{"compound": "adsorbate-free Ir(111)", "system": "surface Ir atom (bonded to 9 Ir, and to N of the adsorbate; 0.1 Å above the adsorbate-free surface's top heavy atom; one of 3 alike) beside the adsorbed product of the step Ti(NMe2)3* → Ti(NMe2)2* + NMe2* (earlier: Ti(NMe2)4 dissociates at its bond to NMe2), at a coverage of 0.98/nm²", "method": "r²SCAN ΔSCF on r²SCAN+rVV10 geometries", "remark": "its lab check passed, but had no case like this; the product may have lower forms", "core-level Ir 4f7/2 binding energy (from the Fermi level, calibrated to one measured line) [eV]": 60.71, "core-level Ir 4f7/2 binding-energy shift (relative to the substrate's own line) [eV]": -0.10, "initial-state part of the Ir 4f7/2 shift (relative to the substrate's own line) [eV]": -0.20, "final-state (screening) part of the Ir 4f7/2 shift (relative to the substrate's own line) [eV]": 0.10}